Within r²SCAN, the Rh-Pd-Pt-Zn compound RhPd2Pt2Zn5 (space group R-3m, #166) (non-spin-polarized) is found to have an incompressibility of 183 GPa.
Within r2SCAN+rVV10, Tl4TiTe4 (thallium titanium telluride) (space group P21/c, #14) is found to have a net magnetization of 0.00 μB per atom.
Within r²SCAN, Li2RaEuH6 (lithium radium europium hydride) (space group P4/mmm, #123) is found to have a max. atomic moment of 6.79 μ_B, a magnetization of 0.67 T and an energy advantage of parallel spin alignment over the best alternative arrangement of 1 meV per magnetic atom.
MnO3Cl (space group Cmc21, #36) was studied in r2SCAN+rVV10, where its net magnetization equals 0.00 μB per atom.